First-principles data

Task: estimate the PET-MAD-S 1.6 (machine-learned potential) result for LiBrF₆ (R-3m, rhombohedral).
Answer: volume 16 Å³/atom

Task: estimate the r2SCAN result for Mg₂ScAl (P4/mmm, tetragonal).
Answer: ΔEf -0.2 eV per atom

Q: What does PET-OMat-S (machine-learned potential) give for Ta₂NbGeSi₅ (C2, monoclinic)?
A: The min. optical phonon freq. at Γ (imag. as negative) is 108.6 cm^-1.

Task: estimate the PBEsol result for wurtzite AlSb (P63mc) (-0.75% biaxial strain in the (0001) plane).
Answer: theoretical VBM–CBM gap 1.0 eV
In experiments on unstrained AlSb (zincblende, F-43m), the band gap is 1.63 eV.

Q: What does PET-OMat-S (machine-learned potential) give for WPtAg (P4/nmm) (+2.4% biaxial strain in the (001) plane)?
A: The total energy per atom referenced to zero strain is 16.90 meV atom⁻¹ and the mean in-plane stress σ∥ (positive = tensile) is 6.611 GPa.

Task: estimate the PBEsol+DMFT result for NbZn₂ (P6/mmm, hexagonal).
Answer: theoretical VBM–CBM gap 0.0 eV

Task: estimate the HSE06 result for CuCdAlS3 (Cm) (-2% biaxial strain in the (001) plane).
Answer: maximum distance from Cd to its first-shell neighbors 2.577 angstrom and εzz (z normal to the (001) plane) 2.184 %

Q: What does r2SCAN+SOC give for Ta₃Nb₄ (I4/mmm, tetragonal) ((001) biaxial strain, ε = -0.8%)?
A: The theoretical VBM–CBM gap is 0.0 eV.

Task: estimate the rev-vdW-DF2 result for WTi₂Pt (P4/mmm, tetragonal).
Answer: near-Fermi-level density of states (DOS, window half-width ≈ 0.2 eV) 0.634 states/eV per atom and ⟨vF⟩ 3.919 10⁵ m/s

Task: estimate the HSE06 result for LaGaSeS (Pm, monoclinic) (remark: without LO-TO splitting).
Answer: maximum zone-center phonon frequency (no LO-TO splitting) 232 cm^-1

Task: estimate the PBEsol result for ordered In₀.₂Ga₀.₆Al₀.₂Sb (R3m, rhombohedral).
Answer: min. optical phonon freq. at Γ (imag. as negative) 28.77 cm^-1

Q: What does r2SCAN give for SrGaAlTe₄ (P4/nbm, tetragonal) (lattice parameters set to BaGaAlTe₄ values)?
A: The min. optical phonon freq. at Γ (imag. as negative) is 42.45 cm^-1, the average high-frequency dielectric constant is 6.540 and the n∞ (orientational average) is 2.557.

Task: estimate the HSE06 result for anatase-type ZrO₂ (I4₁/amd, tetragonal) (under an applied pressure of 12 GPa).
Answer: length of lattice vector a 3.947 angstrom, unit-cell parameter c 10.38 angstrom, density 5.064 g/cm³, nearest-neighbor distance averaged over all atoms 2.031 angstrom, shortest O–neighbor distance in the first coordination shell 2.031 angstrom and maximum distance from O to its first-shell neighbors 2.112 angstrom
Experiment gives ZrO2 (baddeleyite, P21/c) at ambient pressure a density of 5.82 g/cm³ (mineral).

Q: What does HSE06 give for SrPt3In2 (P6/mmm)?
A: The C33 is 270.0 GPa, the C44 is 51.07 GPa, the ν (Hill average) is 0.286, the longitudinal acoustic velocity (polycrystalline average) is 4.018 km/s, the aggregate shear-wave velocity VS is 2.200 km/s and the Debye temperature (elastic) is 264.8 K.

Q: What does PBEsol give for CaAu₂AgZn₂ (P-3m1, trigonal) ((0001) biaxial strain, ε = -1%)?
A: The volume is 18 Å³/atom.

Q: What does vdW-DF3-opt1 give for Sc2RuCo (Fm-3m)?
A: The volume is 15 Å³/atom.

Task: estimate the rev-vdW-DF2 result for LaRu (Pm-3m, cubic).
Answer: theoretical VBM–CBM gap 0.0 eV

Task: estimate the r2SCAN result for ZrRu3B (Pm-3m).
Answer: volume 14 Å³/atom

Task: estimate the PBEsol result for YSbO4 (Cmmm).
Answer: electron effective mass m* 0.31 m_0

Task: estimate the HSE06 result for GeSc2STe3 (R3m).
Answer: near-Fermi-level density of states (DOS, window half-width ≈ 0.2 eV) 0.205 states/eV per atom

Task: estimate the PET-OMat-S (machine-learned potential) result for Fe₃PdB₂ (Fmm2, orthorhombic).
Answer: volume 10 Å³/atom

Q: What does PBEsol give for ZrNb3C4 (Pm-3m)?
A: The ΔEf is -0.7 eV per atom.

Q: What does HSE12 give for ordered Sc₀.₂Ga₀.₄Al₀.₄N (R3m, rhombohedral)?
A: The theoretical smallest valence-to-conduction band gap at the same k-point is 4.231 eV.

Q: What does r2SCAN+SOC give for HfIn₃N₄ (Pm-3m, cubic)?
A: The volume is 13 Å³/atom.